| Formula | Space group | Case | Theory | Remark | Result | observed |
|---|---|---|---|---|---|---|
| antimony oxysulfide (Sb₂OS₂) | P4/nmm, tetragonal | - | HSE06+D3 | - | net magnetization 0.00 μB/atom | - |
| lead lanthanum telluride PbLa₅Te₄ | I4/m, tetragonal | (1 3 0) slab | r2SCAN+rVV10 | - | surface energy γ 0.63 J/m² | - |
| pyrochlore Sc2Si2O7 | Fd-3m | - | r2SCAN | - | formation energy per atom -3.37 eV per atom | - |
| USn2 | Cmmm | (010) surface | r2SCAN | - | meta-GGA (r2SCAN) adsorption energy for *H 0.45 eV | - |
| intermetallic ZrMnIr | Imma, orthorhombic | (0 0 1) slab | r2SCAN | - | energy of adsorption of H₂O (r²SCAN meta-GGA) -1.17 eV; energy of adsorption of NH₃ (r²SCAN meta-GGA) -1.24 eV; H₂O adsorption energy minus NH₃ adsorption energy with the r2SCAN meta-GGA functional 0.066 eV | - |
| Zn₂FeAlTi₂(PO₄)₆ | R3, rhombohedral | - | r2SCAN+U | the magnetic order is undecided | largest site-resolved magnetic moment 4.02 μ_B; μ_0M 0.14 T; energy by which FM order is favored over the best competing order 0.0 meV per magnetic atom | - |
| magnesium indium chromium oxide MgInCrO₄ | Imma, orthorhombic | Va_Cr (q = 0) | r2SCAN | - | change in net spin moment caused by a single vacancy 1.48 μ_B | - |
| Li₂CdGeS₄ | Pmn2₁, orthorhombic | - | r2SCAN | - | volumetric mass density 3.18 g/cm³; formation energy ΔE_cp relative to the most competing phases -10 meV atom⁻¹; cohesive energy E_c 3.49 eV per atom | - |
| SrBiFeTiO₆ | R3, rhombohedral | - | r2SCAN+U+rVV10 | - | largest site-resolved magnetic moment 3.96 μ_B; μ_0M 0.00 T; energy by which FM order is favored over the best competing order -14 meV per magnetic atom | - |
| Hf6C | P-31m | - | RPBE | −1.01 eV on another face | DFT-RPBE adsorption energy E_ads of H -0.76 eV | - |
| Cu3TaSe3S | R3m | - | HSE06 | - | calculated bandgap 2.50 eV | - |
| ZnZr4N3 | P63/mmc | (10-11) surface | r2SCAN | - | surface energy γ 1.89 J/m² | - |
| cesium barium niobium selenide CsBaNbSe₄ | P2₁/m, monoclinic | - | r2SCAN+rVV10 | - | K_0 15 GPa | - |
| hafnium tantalum germanide Hf₃Ta₂Ge₃ | P6₃/mcm, hexagonal | (112̄2) slab | r2SCAN | - | surface energy γ 2.08 J/m² | - |
| LiIn2AsSe2 | I-4m2 | - | r2SCAN+rVV10 | - | formation energy per atom -0.80 eV per atom | - |
| TbGaO3 | Pnma | (100) surface | r2SCAN+rVV10 | - | surface energy γ 1.71 J/m² | - |
| Ba₁₅SrO₄F₂₄ | Cm, monoclinic | - | PBE0 | - | volumetric mass density 4.72 g/cm³; formation energy ΔE_cp relative to the most competing phases 22 meV atom⁻¹ | - |
| rubidium copper oxide RbCuO | I4/mmm, tetragonal | (1 1 0) slab | r2SCAN+rVV10 | - | surface energy γ 0.34 J/m² | - |
| LaAlTeO₆ | P312, trigonal | - | HSE06 | - | calculated minimum direct band gap 5.75 eV | - |
| Cu₂HgSiTe₂Se₂ | C2, monoclinic | - | HSE06 | - | calculated minimum direct band gap 0.84 eV; calculated E_g (with SOC) 0.73 eV | - |
| Zr₄CN₃ | R3̄m, rhombohedral | (011̄5) slab | r2SCAN | - | work function Φ 2.97 eV | - |
| Nb5Ge | Cmmm | (010) surface | r2SCAN | - | surface energy γ 1.85 J/m² | - |
| Ca2RhIrO6 | C2/m | - | r2SCAN | - | net magnetization 0.00 μB/atom | - |
| indium fluoride (InF₃) | R3̄c, rhombohedral | no spin | r2SCAN+rVV10 | - | volumetric mass density 5.10 g/cm³; cohesive energy E_c 4.16 eV per atom | InF3 (R-3c): cohesive energy = 4.31 eV per atom (heats of formation); InF3 (hexagonal, R-3c): density = 4.39 g/cm³ (298 K) |
| intermetallic Li₂AgSn | F4̄3m, cubic | - | r2SCAN | - | net magnetization 0.00 μB/atom | - |
| Mg3ZnTe4 | P-43m | - | r2SCAN+rVV10 | - | volumetric mass density 4.20 g/cm³; formation energy ΔE_cp relative to the most competing phases 15 meV atom⁻¹; cohesive energy E_c 3.03 eV per atom | - |
| intermetallic Dy₄TcGa₁₂ | Im3̄m, cubic | - | r2SCAN | - | K_0 90 GPa | - |
| SrBiMnFeO₆ | R3, rhombohedral | - | r2SCAN+U+rVV10 | - | volumetric mass density 7.23 g/cm³; formation energy ΔE_cp relative to the most competing phases 0 meV atom⁻¹ | - |
| thorium copper phosphide ThCu₂P₂ | P3̄m1, trigonal | (101̄1) slab | r2SCAN | - | surface energy γ 0.70 J/m² | - |
| scandium indium oxide Sc₄In₂O₉ | P3̄c1, trigonal | - | r2SCAN | - | volumetric mass density 5.08 g/cm³; formation energy ΔE_cp relative to the most competing phases 45 meV atom⁻¹; cohesive energy E_c 6.24 eV per atom | - |
| lanthanum magnesium niobium oxide La₂MgNbO₆ | P2₁/c, monoclinic | start: r²SCAN | G₀W₀@r2SCAN | - | G0W0 quasiparticle band gap (r2SCAN starting point) 1.50 eV; smallest direct QP gap between same-spin bands from single-shot GW on r2SCAN 1.50 eV; CBM exchange splitting ΔE_ex (G₀W₀/r²SCAN) 0.25 eV; valence band edge spin splitting (G0W0 on r2SCAN) 4.13 eV | - |
| intermetallic Ti₄Nb₃Mo₂ | P1̄, triclinic | (0 1 2) slab | r2SCAN | - | work function Φ 4.29 eV | - |